Cd$_{2}$ZnS$_{2}$Se (Imm2), -1.2% [010] uniaxial strain; Stillinger-Weber (force field); energy difference ΔE with respect to the unstrained lattice: 1.015 meV atom⁻¹; axial stress under uniaxial loading (tensile positive): -1.105 GPa
GaAl$_{3}$P$_{2}$Sb$_{2}$ (P$\bar{4}$m2), +2% equibiaxial strain in (001); SevenNet-l3i5 (machine-learned potential); energy difference ΔE with respect to the unstrained lattice: 5.083 meV atom⁻¹; mean in-plane stress σ$_{∥}$ (positive = tensile): 1.619 GPa
MoSeS (C2/m), -1% equibiaxial strain in (100); PBE+D3(BJ); energy difference ΔE with respect to the unstrained lattice: 3.142 meV atom⁻¹; mean in-plane stress σ$_{∥}$ (positive = tensile): -2.573 GPa
NaLaTi2O6 (I-42m), +2.4% biaxial strain in the (100) plane, other dimensions held; PBE; energy difference ΔE with respect to the unstrained lattice: 15.69 meV atom⁻¹; mean in-plane stress σ$_{∥}$ (positive = tensile): 8.830 GPa
zinc-blende GaSb (F-43m), -0.8% uniaxial strain along [001]; PET-OMAD-S+D3(BJ) (machine-learned potential); energy difference ΔE with respect to the unstrained lattice: 0.238 meV atom⁻¹; axial stress under uniaxial loading (tensile positive): -0.351 GPa
Ta$_{3}$CN$_{2}$ (C2/m), -0.5% [100] uniaxial strain; PET-OMAD-S (machine-learned potential); energy difference ΔE with respect to the unstrained lattice: 0.346 meV atom⁻¹; axial stress under uniaxial loading (tensile positive): -2.100 GPa
V$_{2}$W$_{2}$CN$_{3}$ (Pmm2), ε$_{biax}$ = +2% in the (001) plane, all other strains zero; MACE-MPA-0 (machine-learned potential); energy difference ΔE with respect to the unstrained lattice: 21.02 meV atom⁻¹; mean in-plane stress σ$_{∥}$ (positive = tensile): 16.76 GPa
Hf$_{2}$ZrTiO$_{8}$ (C222), +1% equibiaxial strain in (001); PET-MAD-S 1.6+D3(BJ) (machine-learned potential); energy difference ΔE with respect to the unstrained lattice: 1.458 meV atom⁻¹; mean in-plane stress σ$_{∥}$ (positive = tensile): 1.768 GPa
luzonite-type In$_{3}$GaAs$_{4}$ (P$\bar{4}$3m), -3% [110] uniaxial strain; PET-OMAD-S (machine-learned potential); energy difference ΔE with respect to the unstrained lattice: 5.744 meV atom⁻¹; axial stress under uniaxial loading (tensile positive): -2.285 GPa
Ga$_{2}$AlInAsBi$_{3}$ (Cm), +1% [010] uniaxial strain; PBEsol; energy difference ΔE with respect to the unstrained lattice: 0.449 meV atom⁻¹; axial stress under uniaxial loading (tensile positive): 0.499 GPa
C15 NbCo$_{2}$, -3% equibiaxial strain in (001); PBE (remark: doubtful); energy difference ΔE with respect to the unstrained lattice: 28.96 meV atom⁻¹
TaNbN$_{2}$ (Pmm2), +3% equibiaxial strain in (001); PET-OMat-S (machine-learned potential); energy difference ΔE with respect to the unstrained lattice: 42.42 meV atom⁻¹; mean in-plane stress σ$_{∥}$ (positive = tensile): 19.34 GPa
BaTiO$_{3}$ (Amm2), +1.5% strain along [001], no Poisson relaxation; rigid-ion Morse (force field) (remark: doubtful); energy difference ΔE with respect to the unstrained lattice: 2.681 meV atom⁻¹; axial stress under uniaxial loading (tensile positive): 4.396 GPa
NbMoNi$_{4}$Al$_{2}$ (P4/mmm), applied [001]–[100] shear of +1.5%; PET-OMat-S (machine-learned potential); energy difference ΔE with respect to the unstrained lattice: 0.691 meV atom⁻¹; tangential stress: 1.134 GPa
Pt3TeSe5 (P3m1), +1.6% biaxial strain in the (0001) plane; rev-vdW-DF2; energy difference ΔE with respect to the unstrained lattice: 5.486 meV atom⁻¹; mean in-plane stress σ$_{∥}$ (positive = tensile): 2.554 GPa
Pb$_{2}$SeTe (Pm), +3% equibiaxial strain in (010); PBE (remark: doubtful); energy difference ΔE with respect to the unstrained lattice: 9.180 meV atom⁻¹
ZrO2 (P42/nmc), -1.5% biaxial strain in the (110) plane; PBE; energy difference ΔE with respect to the unstrained lattice: 6.590 meV atom⁻¹; mean in-plane stress σ$_{∥}$ (positive = tensile): -5.953 GPa
MgGeN$_{2}$ (P3m1), +1% equibiaxial strain in (0001); PET-MAD-S 1.6 (machine-learned potential); energy difference ΔE with respect to the unstrained lattice: 2.423 meV atom⁻¹; mean in-plane stress σ$_{∥}$ (positive = tensile): 3.183 GPa
HfTiGe$_{2}$ (Pmma), ε$_{biax}$ = +3.6% in the (001) plane, all other strains zero; PBEsol (remark: doubtful); energy difference ΔE with respect to the unstrained lattice: 42.33 meV atom⁻¹
SiP2O7 (P63/m), -1.5% biaxial strain in the (0001) plane; SevenNet-0 (machine-learned potential); energy difference ΔE with respect to the unstrained lattice: 2.319 meV atom⁻¹; mean in-plane stress σ$_{∥}$ (positive = tensile): -2.091 GPa
PtCu3Al8 (C222), +1.5% biaxial strain in the (001) plane, other dimensions held; EAM (force field); energy difference ΔE with respect to the unstrained lattice: 3.485 meV atom⁻¹; mean in-plane stress σ$_{∥}$ (positive = tensile): 2.225 GPa
CdZn3S4 (P3m1), +1.5% biaxial strain in the (10-10) plane; LDA; energy difference ΔE with respect to the unstrained lattice: 3.606 meV atom⁻¹; mean in-plane stress σ$_{∥}$ (positive = tensile): 1.891 GPa
SrTiO$_{3}$ (Amm2), ε$_{biax}$ = +2% in the (010) plane, all other strains zero; MACE-MPA-0 (machine-learned potential); energy difference ΔE with respect to the unstrained lattice: 9.905 meV atom⁻¹; mean in-plane stress σ$_{∥}$ (positive = tensile): 6.001 GPa
ZnTe, +0.5% equibiaxial strain in (001); PET-OMat-S (machine-learned potential); energy difference ΔE with respect to the unstrained lattice: 0.208 meV atom⁻¹; mean in-plane stress σ$_{∥}$ (positive = tensile): 0.232 GPa
chalcopyrite ZnGeAs$_{2}$, -3% [001] uniaxial strain; r²SCAN; energy difference ΔE with respect to the unstrained lattice: 5.006 meV atom⁻¹; axial stress under uniaxial loading (tensile positive): -2.261 GPa
Ni$_{2}$GeSi (P2$_{1}$), -2.4% equibiaxial strain in (001); MACE-MPA-0 (machine-learned potential); energy difference ΔE with respect to the unstrained lattice: 7.708 meV atom⁻¹; mean in-plane stress σ$_{∥}$ (positive = tensile): -4.152 GPa
Al$_{2}$TaNbS$_{8}$ (C2), -3% equibiaxial strain in (001); PBEsol; energy difference ΔE with respect to the unstrained lattice: 6.281 meV atom⁻¹; mean in-plane stress σ$_{∥}$ (positive = tensile): -1.283 GPa
Pb$_{2}$ZrSnO$_{6}$ (Pmm2), ε$_{biax}$ = +3.6% in the (010) plane, all other strains zero; PET-OMAD-S (machine-learned potential); energy difference ΔE with respect to the unstrained lattice: 29.14 meV atom⁻¹; mean in-plane stress σ$_{∥}$ (positive = tensile): 8.174 GPa
alpha-Ge$_{3}$N$_{4}$, ε$_{biax}$ = +2% in the (0001) plane, all other strains zero; r²SCAN; energy difference ΔE with respect to the unstrained lattice: 12.52 meV atom⁻¹; mean in-plane stress σ$_{∥}$ (positive = tensile): 8.275 GPa
SiO$_{2}$ (Pna2$_{1}$), -3% equibiaxial strain in (001); non-SCC DFTB (tight binding); energy difference ΔE with respect to the unstrained lattice: 4.197 meV atom⁻¹; mean in-plane stress σ$_{∥}$ (positive = tensile): -1.644 GPa
Cd$_{8}$S$_{3}$Te$_{5}$ (P3m1), +2% strain along [0001], no Poisson relaxation; Stillinger-Weber (force field); energy difference ΔE with respect to the unstrained lattice: 3.296 meV atom⁻¹; axial stress under uniaxial loading (tensile positive): 1.721 GPa
Ga$_{4}$As$_{3}$Sb (Cm), +1.5% equibiaxial strain in (001); PBEsol; energy difference ΔE with respect to the unstrained lattice: 3.642 meV atom⁻¹; mean in-plane stress σ$_{∥}$ (positive = tensile): 1.655 GPa